Computed values

AuGa2 on In2AsP (110)
functional: r²SCAN
interface energy per unit area: 0.611 J/m²

interface between silver and rhodium
functional: r²SCAN
interface energy: 0.831 J/m²
separation work per unit interface area: 2.35 J/m²